According to r²SCAN, Y-site Ba (Ba_Y) (site 1 of 3) in Y3ScO6 in R3 (1 of 9 replaced) has a lattice constant a of 5.739 Å, a unit-cell edge length c of 14.83 Å, an avg. dopant–NN distance (6 neighbors) of 2.654 Å and a volume change per atom of 2.331 %. At the LAK level, a neutral vacancy on the Si sublattice (v_Si) (next to 3 Co and 1 Ni) in V2CoNiSi2 in R3m (24 atoms per supercell) shows a net spin magnetic moment per cell of 0.000 μB and a largest local magnetic moment (spin contribution) of 0.002 μB. According to PBE+D4, GaBP2 (11-20) in P3m1 (3.5 Å thick film) has an E_vac − E_CBM of 4.38 eV. According to r²SCAN, In2Al2S5O in C2 has a volume per atom of 17.9 Å3/atom. At the PBE+D3 level, Sn substituting for Sb (site 4 of 6) in Sb2STe2 in P1 (1 in 12) (remark: doubtful) shows a ΔE_sub of -0.31 eV. At the AM05 level, Zr2CN in P4/mmm shows an electronic density of states near the Fermi level (within about 0.4 eV) of 0.253 states/eV per atom and an excess enthalpy over a mechanical mixture of Fm-3m ZrN and Fm-3m ZrC of -45.43 meV atom⁻¹. According to PET-OMat-S+D3(BJ) (machine-learned potential), Sb4Se3STe2 in Pm has an enthalpy of formation of -0.24 eV/atom. According to PBE, Ge3SnSi2N8 in R-3m (remark: doubtful) has a mean high-frequency relative permittivity of 6.649 and a long-wavelength refractive index n_∞ averaged over polarisation directions of 2.579. At the PBE level, ordered Hg0.8Zn0.2Se (11-20) in R3m (6.5 Å thick film) shows a γ_surf of 0.16 J/m2. At the LDA level, OsNi3B4 in Pm shows an electronic density of states near the Fermi level (within about 0.4 eV) of 0.370 states/eV per atom. According to PET-MAD-S 1.6 (machine-learned potential), a neutral vacancy on the Ti sublattice (V_Ti) (site 1 of 5) in Hf2Ti5IrSi8 in Pm (pure-element reservoirs, 32-atom supercell) has a defect formation energy of 2.42 eV. At the LDA level, Ti2CO (11-20) in R-3m (4.5 Å thick film) shows an electronic density of states near the Fermi level (within about 0.2 eV) of 0.487 states/eV per atom. According to PBE, ordered PbSe0.5Te0.5 in Pm has a lattice constant a of 7.845 Å, a b lattice parameter of 4.520 Å and a unit-cell edge length c of 11.10 Å. At the PBEsol level, the (11-20) surface plane of ZnSiN2 (zinc silicon nitride) in R3m (7.6 Å thick film) shows a γ_surf of 1.26 J/m2. At the PET-MAD-S 1.6 (machine-learned potential) level, the neutral W self-interstitial (W_i) in TaWTe4 in P-6m2 (pure-element reservoirs, 24-atom supercell) (remark: doubtful: it includes the strain energy of another functional's geometry) shows a defect formation energy of 2.71 eV. According to LDA, a two-dimensional (2D) nanosheet of BiI3-type vanadium tribromide (1-layer) has a magnetic moment per atom of 0.50 μB per atom. According to PBE+D3(BJ), ordered Al0.5Ga0.5Sb in Cm has a volume per atom of 29.2 Å3/atom. According to AM05, a neutral vacancy on the Si sublattice (V_Si) (site 1 of 6) in Sn2Si6C7Ge in P3m1 (pure-element reservoirs, 48-atom supercell) (remark: doubtful: it includes the strain energy of another functional's geometry) has a defect formation energy of 6.80 eV. According to PBEsol, the (11-20) surface of SrHfSbBi in R3m (4.3 Å film) has a γ_surf of 0.65 J/m2. At the PBE+D3(BJ) level, HfTiSSe3 in P3m1 shows a lattice constant a of 3.577 Å and a unit-cell edge length c of 11.79 Å. At the PBEsol level, a neutral vacancy on the B sublattice (V_B) in BC2N in Pmm2 (32 atoms per supercell) (remark: doubtful) shows a net spin magnetic moment per cell of 0.396 μB and a largest local magnetic moment (spin contribution) of 0.096 μB. According to rev-vdW-DF2, a sheet of SnGeSe2 in Pmc21 (1 layer) (remark: doubtful) has an E_vac − E_CBM of 3.85 eV. At the PET-MAD-S 1.6 (machine-learned potential) level, the (11-20) surface of Sc2In in P63/mmc (7.6 Å film) shows a γ_surf of 1.29 J/m2. According to PBE, neutral antisite Ga on the P sublattice (Ga_P) in Ga2Al2N2AsP in P2 (pure-element reservoirs, 32-atom supercell) has a defect formation energy of 1.62 eV.